First-principles data

| compound | space group | system | method | remark | result | measured |
|---|---|---|---|---|---|---|
| YScIn₂N₄ | No. 166 | - | PBEsol | - | volume 12.6 A^3/atom | - |
| Au₃BiS₄ | No. 121 | - | HISS | without LO-TO splitting | maximum zone-center phonon frequency (no LO-TO splitting) 275 1/cm | - |
| LuLiSTe | No. 166 | - | r²SCAN | - | static dielectric constant ε0 13.2 | - |
| Cu₂VS₄ | No. 111 | - | r2SCAN+D3(BJ) | - | volume 20.2 A^3/atom | - |
| Sr2TlInBr5Cl | P1 | - | HSE06 | - | computed Eg 4.39 eV | - |
| calcite-type strontium carbonate | - | - | BLYP | - | formation energy from the elements -2.37 eV per atom | SrCO3 (Pnma): formation enthalpy = -290.9 kcal/mol (298 K) |
| CdAu₂GeS₂Se₂ | No. 5 | - | HSE06 | - | computed Eg 2.05 eV | - |
| Ag₂HgGeS₂Se₂ | No. 42 | - | PET-OMat-S (machine-learned potential) | - | volume 25.6 A^3/atom | - |
| Ca₂MgB₂O₆ | No. 12 | - | PBEsol | - | computed direct gap Eg,dir 4.382 eV | - |
| Ag₂AsPN₄ | No. 82 | - | HSE06 | - | formation energy from the elements 0.24 eV per atom | - |
| AuCu₂AsTe₄ | No. 121 | on the lattice of AgCu2AsTe4 | r²SCAN | - | average nearest-neighbor distance ⟨dNN⟩ 2.596 Å; mean bond length between the Au site and its 4 nearest neighbours 2.724 Å | - |
| Al2B6N5P3 | P3m1 | - | HSE06 | doubtful | electron effective mass 0.72 m₀ | - |
| PdAuIn₄ | No. 123 | - | HSE06 | - | bulk modulus B 78 GPa | - |
| Zr₂VIn₃ | No. 166 | on the lattice of Zr2VAl3 | PBEsol | - | density of states N(E) averaged over approximately EF ± 0.2 eV 0.796 states/eV per atom; spin polarisation near the Fermi level -3.24 %; largest local spin magnetic moment μ_spin 0.583 Bohr magnetons | - |
| InGa₂N₃ | No. 44 | +2% biaxial strain in the (100) plane | DD-PBE0 | - | computed direct gap Eg,dir 1.185 eV | - |
| CdZn₅S₄Te₂ | No. 8 | - | PBEsol | - | lowest zone-center optical phonon frequency (negative if imaginary) 41.30 1/cm | - |